First-principles data

formula; system; method; remark; BDE_298 [kJ mol⁻¹]
the gas-phase reaction RhCp(CO)(CNMe) → RhCp(CNMe) + CO; CNMe: methyl isocyanide; ωB97M(2)//PBE0-D3(BJ); "not checked against measurements; a ground state's spin is unsure"; 253.9
the gas-phase reaction ZrCp(OEt)3 → ZrCp(OEt)2 + OEt; -; r2SCAN-D4//PBE0-D3(BJ); not checked against measurements; 423.4
gas-phase reaction Si(NHMe)(OMe)3 → Si(OMe)3 + NHMe; -; ωB97M(2)//PBE0-D3(BJ); not checked against measurements; 457.8
the gas-phase reaction CoCl → Co + Cl; -; CCSD(T)//PBE0-D3(BJ); a large T1 diagnostic; 317.6